DFT results

According to DFT (r2SCAN), Cu2MgSiSe4 in Pmn21 has a r2SCAN-BTE orientationally averaged lattice thermal conductivity at room temperature in the isotopically pure limit of 3.56 W/(m K) and a four-phonon scattering rate of heat-carrying phonons normalized to their total rate at room temperature (Boltzmann equation, r2SCAN functional) of 13 %.

According to DFT (r2SCAN), Y2OS2 in No. 14 has a r2SCAN-BTE orientationally averaged lattice thermal conductivity at room temperature in the isotopically pure limit of 3.95 W/(m K) and a four-phonon scattering rate of heat-carrying phonons normalized to their total rate at room temperature (Boltzmann equation, r2SCAN functional) of 4 %.

At the DFT (r2SCAN) level, Ti2ThO6 in No. 15 shows a r2SCAN-BTE orientationally averaged lattice thermal conductivity at room temperature in the isotopically pure limit of 4.22 W/(m K) and a four-phonon scattering rate of heat-carrying phonons normalized to their total rate at room temperature (Boltzmann equation, r2SCAN functional) of 6 %.

According to DFT (r2SCAN), Th2CeO6 in No. 71 has a r2SCAN-BTE orientationally averaged lattice thermal conductivity at room temperature in the isotopically pure limit of 9.80 W/(m K) and a four-phonon scattering rate of heat-carrying phonons normalized to their total rate at room temperature (Boltzmann equation, r2SCAN functional) of 4 %.

According to DFT (r2SCAN), Sb2O5 in No. 15 has a r2SCAN-BTE orientationally averaged lattice thermal conductivity at room temperature in the isotopically pure limit of 16.87 W/(m K) and a four-phonon scattering rate of heat-carrying phonons normalized to their total rate at room temperature (Boltzmann equation, r2SCAN functional) of 3 %.